We ran RPBE//r2SCAN+rVV10 on the ligand transfer F* + AlCl(CH3)2 → CH3* + AlFCl(CH3), which hands CH3 to a top Y atom (originally bonded to 3 O and 3 F) on fluorinated bixbyite Y2O3(111), with 3.1 F per nm² (1.94 nm² cell) (remark: not checked against measurements; the ligand ends on another atom) and found that its ΔEr from isolated reactants to desorbed products is 1.03 eV.